DFT results

Formula	Symmetry	System	Functional	Result
trigonal carborundum	P3m1	+1.5% biaxial strain in the (11-20) plane	DFT (PBEsol)	strain energy 7.878 meV/atom; average in-plane stress (tensile positive) 7.968 GPa
RbPtO6I	P312	+1.6% biaxial strain in the (11-20) plane, other dimensions held	PET-OMat-S (machine-learned potential)	strain energy 3.075 meV/atom; average in-plane stress (tensile positive) 1.730 GPa
2H-tungsten(IV) sulfide	-	+2.4% shear strain between [0001] and [11-20]	rev-vdW-DF2	strain energy 0.547 meV/atom; σ_shear 0.395 GPa
beta-trisilicon tetranitride	P6₃/m	+1.5% biaxial strain in the (0001) plane	DFT (PBEsol)	strain energy 7.965 meV/atom; average in-plane stress (tensile positive) 7.994 GPa